DFT results

Formula & System & Functional & Remark & Result \\
\hline
isolated neutral Sr–Ta diatomic system & lowest-energy state found, classical scattering from the repulsive branch, as a function of c.m. collision energy & scalar-relativistic PBE0 & not checked against measurements & transport cross section at 100 eV 5.07 Å²; transport cross section at 300 eV 3.25 Å²; transport cross section at 1000 eV 1.83 Å²; transport cross section at 3000 eV 1.01 Å² \\
an isolated pair of neutral Al and Ag atoms & lowest electronic state found, classical scattering by the repulsive part of the potential, by centre-of-mass energy & scalar-relativistic CCSD(T) & not checked against measurements & transport cross section at 100 eV 3.66 Å²; transport cross section at 300 eV 2.25 Å²; transport cross section at 1000 eV 1.12 Å²; transport cross section at 3000 eV 0.536 Å² \\
isolated neutral Kr–Te diatomic system & lowest-energy state found, classical scattering from the repulsive branch, as a function of c.m. collision energy & scalar-relativistic LDA & not checked against measurements & transport cross section at 100 eV 5.39 Å²; transport cross section at 300 eV 3.32 Å²; transport cross section at 1000 eV 1.82 Å²; transport cross section at 3000 eV 0.951 Å² \\
an isolated pair of neutral He and Cs atoms & lowest electronic state found, classical scattering by the repulsive part of the potential, by centre-of-mass energy & scalar-relativistic LDA & not checked against measurements & transport cross section at 100 eV 2.04 Å²; transport cross section at 300 eV 1.00 Å²; transport cross section at 1000 eV 0.391 Å²; transport cross section at 3000 eV 0.145 Å² \\
isolated neutral Rh–W diatomic system & lowest-energy state found, classical scattering from the repulsive branch, as a function of c.m. collision energy & scalar-relativistic CCSD(T) & not checked against measurements; less sure, as one determinant describes the pair poorly & transport cross section at 300 eV 3.24 Å²; transport cross section at 1000 eV 1.95 Å²; transport cross section at 3000 eV 1.10 Å² \\
an isolated pair of neutral Cd and Os atoms & lowest electronic state found, classical scattering by the repulsive part of the potential, by centre-of-mass energy & scalar-relativistic ωB97M-V & not checked against measurements & transport cross section at 100 eV 5.45 Å²; transport cross section at 300 eV 3.52 Å²; transport cross section at 1000 eV 2.05 Å²; transport cross section at 3000 eV 1.17 Å² \\
isolated neutral Ni–Tc diatomic system & lowest-energy state found, classical scattering from the repulsive branch, as a function of c.m. collision energy & scalar-relativistic LDA & not checked against measurements & transport cross section at 100 eV 3.66 Å²; transport cross section at 300 eV 2.38 Å²; transport cross section at 1000 eV 1.37 Å²; transport cross section at 3000 eV 0.743 Å² \\
isolated neutral Be–Bi diatomic system & lowest-energy state found, classical scattering from the repulsive branch, as a function of c.m. collision energy & scalar-relativistic Hartree-Fock & not checked against measurements & transport cross section at 100 eV 2.85 Å²; transport cross section at 300 eV 1.56 Å²; transport cross section at 1000 eV 0.715 Å²; transport cross section at 3000 eV 0.310 Å² \\
isolated neutral Be–O diatomic system & lowest-energy state found, classical scattering from the repulsive branch, as a function of c.m. collision energy & scalar-relativistic LDA & not checked against measurements & transport cross section at 100 eV 1.05 Å²; transport cross section at 300 eV 0.454 Å²; transport cross section at 1000 eV 0.159 Å²; transport cross section at 3000 eV 0.0493 Å² \\
isolated system of two neutral sodium atoms & lowest-energy state found, classical scattering from the repulsive branch, as a function of c.m. collision energy & scalar-relativistic CCSD(T) & not checked against measurements & transport cross section at 100 eV 2.30 Å²; transport cross section at 300 eV 1.17 Å²; transport cross section at 1000 eV 0.468 Å²; transport cross section at 3000 eV 0.186 Å² \\
isolated neutral B–Mg diatomic system & lowest-energy state found, classical scattering from the repulsive branch, as a function of c.m. collision energy & scalar-relativistic MP2 & not checked against measurements & transport cross section at 100 eV 1.59 Å²; transport cross section at 300 eV 0.769 Å²; transport cross section at 1000 eV 0.298 Å²; transport cross section at 3000 eV 0.0964 Å² \\
an isolated pair of neutral Br and Ba atoms & lowest electronic state found, classical scattering by the repulsive part of the potential, by centre-of-mass energy & scalar-relativistic PBE0 & not checked against measurements & transport cross section at 100 eV 5.71 Å²; transport cross section at 300 eV 3.44 Å²; transport cross section at 1000 eV 1.84 Å²; transport cross section at 3000 eV 0.961 Å² \\
an isolated pair of neutral Mg and Ba atoms & lowest electronic state found, classical scattering by the repulsive part of the potential, by centre-of-mass energy & scalar-relativistic LDA & not checked against measurements & transport cross section at 100 eV 4.33 Å²; transport cross section at 300 eV 2.37 Å²; transport cross section at 1000 eV 1.18 Å²; transport cross section at 3000 eV 0.555 Å² \\
an isolated pair of neutral Mo and Pt atoms & lowest electronic state found, classical scattering by the repulsive part of the potential, by centre-of-mass energy & scalar-relativistic r2SCAN & not checked against measurements & transport cross section at 100 eV 4.96 Å²; transport cross section at 300 eV 3.35 Å²; transport cross section at 1000 eV 1.99 Å²; transport cross section at 3000 eV 1.12 Å² \\
isolated neutral Kr–Bi diatomic system & lowest-energy state found, classical scattering from the repulsive branch, as a function of c.m. collision energy & scalar-relativistic LDA & not checked against measurements & transport cross section at 100 eV 5.70 Å²; transport cross section at 300 eV 3.57 Å²; transport cross section at 1000 eV 2.01 Å²; transport cross section at 3000 eV 1.09 Å² \\
isolated neutral O–Sn diatomic system & lowest-energy state found, classical scattering from the repulsive branch, as a function of c.m. collision energy & scalar-relativistic Hartree-Fock & not checked against measurements & transport cross section at 100 eV 3.14 Å²; transport cross section at 300 eV 1.82 Å²; transport cross section at 1000 eV 0.893 Å²; transport cross section at 3000 eV 0.406 Å² \\
isolated neutral Ar–Sr diatomic system & lowest-energy state found, classical scattering from the repulsive branch, as a function of c.m. collision energy & scalar-relativistic Hartree-Fock & not checked against measurements & transport cross section at 100 eV 4.66 Å²; transport cross section at 300 eV 2.60 Å²; transport cross section at 1000 eV 1.22 Å²; transport cross section at 3000 eV 0.580 Å² \\
an isolated pair of neutral Ge and Pd atoms & lowest electronic state found, classical scattering by the repulsive part of the potential, by centre-of-mass energy & scalar-relativistic LDA & not checked against measurements & transport cross section at 100 eV 4.31 Å²; transport cross section at 300 eV 2.81 Å²; transport cross section at 1000 eV 1.53 Å²; transport cross section at 3000 eV 0.816 Å² \\
isolated neutral Si–Os diatomic system & lowest-energy state found, classical scattering from the repulsive branch, as a function of c.m. collision energy & scalar-relativistic Hartree-Fock & not checked against measurements & transport cross section at 100 eV 3.97 Å²; transport cross section at 300 eV 2.45 Å²; transport cross section at 1000 eV 1.28 Å²; transport cross section at 3000 eV 0.650 Å² \\
isolated neutral Re–Pt diatomic system & lowest-energy state found, classical scattering from the repulsive branch, as a function of c.m. collision energy & scalar-relativistic PBE0 & not checked against measurements & transport cross section at 100 eV 5.30 Å²; transport cross section at 300 eV 3.63 Å²; transport cross section at 1000 eV 2.21 Å²; transport cross section at 3000 eV 1.31 Å² \\
isolated neutral Sb–Xe diatomic system & lowest-energy state found, classical scattering from the repulsive branch, as a function of c.m. collision energy & scalar-relativistic PBE0 & not checked against measurements & transport cross section at 100 eV 6.21 Å²; transport cross section at 300 eV 3.86 Å²; transport cross section at 1000 eV 2.16 Å²; transport cross section at 3000 eV 1.14 Å² \\
isolated neutral Fe–Bi diatomic system & lowest-energy state found, classical scattering from the repulsive branch, as a function of c.m. collision energy & scalar-relativistic CCSD(T) & not checked against measurements; less sure, as one determinant describes the pair poorly & transport cross section at 100 eV 4.88 Å²; transport cross section at 300 eV 3.08 Å² \\
isolated neutral Tc–Hf diatomic system & lowest-energy state found, classical scattering from the repulsive branch, as a function of c.m. collision energy & scalar-relativistic MP2 & not checked against measurements; less sure, as one determinant describes the pair poorly; far from CCSD(T), as second order isn't enough & transport cross section at 100 eV 4.52 Å²; transport cross section at 300 eV 3.12 Å²; transport cross section at 1000 eV 1.87 Å²; transport cross section at 3000 eV 1.06 Å² \\
isolated neutral K–Sn diatomic system & lowest-energy state found, classical scattering from the repulsive branch, as a function of c.m. collision energy & scalar-relativistic ωB97M-V & not checked against measurements & transport cross section at 100 eV 4.69 Å²; transport cross section at 300 eV 2.73 Å²; transport cross section at 1000 eV 1.41 Å²; transport cross section at 3000 eV 0.692 Å² \\
an isolated pair of neutral Xe and Pb atoms & lowest electronic state found, classical scattering by the repulsive part of the potential, by centre-of-mass energy & scalar-relativistic Hartree-Fock & not checked against measurements & transport cross section at 100 eV 6.57 Å²; transport cross section at 300 eV 4.17 Å²; transport cross section at 1000 eV 2.41 Å²; transport cross section at 3000 eV 1.33 Å² \\
isolated neutral Ga–Hf diatomic system & lowest-energy state found, classical scattering from the repulsive branch, as a function of c.m. collision energy & scalar-relativistic CCSD(T) & not checked against measurements & transport cross section at 100 eV 4.48 Å² \\
isolated neutral Na–Zn diatomic system & lowest-energy state found, classical scattering from the repulsive branch, as a function of c.m. collision energy & scalar-relativistic PBE0 & not checked against measurements & transport cross section at 100 eV 2.79 Å²; transport cross section at 300 eV 1.64 Å²; transport cross section at 1000 eV 0.773 Å²; transport cross section at 3000 eV 0.354 Å² \\
isolated neutral Ca–Se diatomic system & lowest-energy state found, classical scattering from the repulsive branch, as a function of c.m. collision energy & scalar-relativistic ωB97M-V & not checked against measurements & transport cross section at 100 eV 4.06 Å²; transport cross section at 300 eV 2.39 Å²; transport cross section at 1000 eV 1.16 Å²; transport cross section at 3000 eV 0.568 Å² \\
isolated neutral F–V diatomic system & lowest-energy state found, classical scattering from the repulsive branch, as a function of c.m. collision energy & scalar-relativistic ωB97M-V & not checked against measurements & transport cross section at 100 eV 2.15 Å²; transport cross section at 300 eV 1.25 Å²; transport cross section at 1000 eV 0.617 Å²; transport cross section at 3000 eV 0.260 Å² \\
isolated neutral Na–P diatomic system & lowest-energy state found, classical scattering from the repulsive branch, as a function of c.m. collision energy & scalar-relativistic PBE0 & not checked against measurements & transport cross section at 100 eV 2.40 Å²; transport cross section at 300 eV 1.34 Å²; transport cross section at 1000 eV 0.592 Å²; transport cross section at 3000 eV 0.234 Å² \\
isolated neutral Sn–Xe diatomic system & lowest-energy state found, classical scattering from the repulsive branch, as a function of c.m. collision energy & scalar-relativistic PBE0 & not checked against measurements & transport cross section at 100 eV 6.05 Å²; transport cross section at 300 eV 3.78 Å²; transport cross section at 1000 eV 2.13 Å²; transport cross section at 3000 eV 1.13 Å² \\
isolated neutral C–Y diatomic system & lowest-energy state found, classical scattering from the repulsive branch, as a function of c.m. collision energy & scalar-relativistic MP2 & not checked against measurements & transport cross section at 100 eV 2.49 Å²; transport cross section at 300 eV 1.45 Å²; transport cross section at 1000 eV 0.662 Å²; transport cross section at 3000 eV 0.285 Å² \\